AuPb4Rb3 (Pmmn) by r2SCAN meta-GGA => Pugh ratio (K/G) 2.03, longitudinal sound velocity v_L 1.93 km/s, transverse elastic wave velocity v_t 1.05 km/s, average acoustic velocity 1.17 km/s, Debye temperature 101 K, lower limit of lattice thermal conductivity 0.19 W/(m·K)
Au2BaBi2 (I4/mmm) by r2SCAN+rVV10 (remark: metallic, and in good metals electrons carry most of the heat) => Pugh ratio (K/G) 4.52, longitudinal sound velocity v_L 2.74 km/s, transverse elastic wave velocity v_t 1.13 km/s, average acoustic velocity 1.28 km/s, Debye temperature 125 K, lower limit of lattice thermal conductivity 0.30 W/(m·K)
BaClO3V (Pnma) by r2SCAN meta-GGA => Pugh ratio (K/G) 2.10, longitudinal sound velocity v_L 4.62 km/s, transverse elastic wave velocity v_t 2.49 km/s, average acoustic velocity 2.78 km/s, Debye temperature 322 K, lower limit of lattice thermal conductivity 0.81 W/(m·K)
BO8P2RbZn (P-1) by r2SCAN meta-GGA => Pugh ratio (K/G) 1.88, longitudinal sound velocity v_L 4.26 km/s, transverse elastic wave velocity v_t 2.38 km/s, average acoustic velocity 2.64 km/s, Debye temperature 330 K, lower limit of lattice thermal conductivity 0.88 W/(m·K)
B2NbNi4 (Cmmm) by r2SCAN meta-GGA (remark: metallic, and in good metals electrons carry most of the heat) => Pugh ratio (K/G) 2.04, longitudinal sound velocity v_L 7.16 km/s, transverse elastic wave velocity v_t 3.90 km/s, average acoustic velocity 4.35 km/s, Debye temperature 604 K, lower limit of lattice thermal conductivity 1.8 W/(m·K)
Ba4CuRhZn2 (P-6m2) by r2SCAN+rVV10 (remark: metallic, and in good metals electrons carry most of the heat) => Pugh ratio (K/G) 3.39, longitudinal sound velocity v_L 2.33 km/s, transverse elastic wave velocity v_t 1.07 km/s, average acoustic velocity 1.21 km/s, Debye temperature 108 K, lower limit of lattice thermal conductivity 0.23 W/(m·K)
Ca4CuNi3 (Pmm2) by r2SCAN meta-GGA (remark: metallic, and in good metals electrons carry most of the heat) => Pugh ratio (K/G) 1.97, longitudinal sound velocity v_L 4.47 km/s, transverse elastic wave velocity v_t 2.46 km/s, average acoustic velocity 2.74 km/s, Debye temperature 290 K, lower limit of lattice thermal conductivity 0.66 W/(m·K)
TaNb3Zn8 (P3m1) by r2SCAN meta-GGA (remark: metallic, and in good metals electrons carry most of the heat) => Pugh ratio (K/G) 1.66, longitudinal sound velocity v_L 5.55 km/s, transverse elastic wave velocity v_t 3.21 km/s, average acoustic velocity 3.57 km/s, Debye temperature 433 K, lower limit of lattice thermal conductivity 1.1 W/(m·K)